Simulation summary

We ran LDA (VWN) on the (001) face of FeB-type titanium monosilicide (19.9 Å slab) and found that its density of states within about 0.2 eV of the Fermi level is 0.599 states/eV per atom.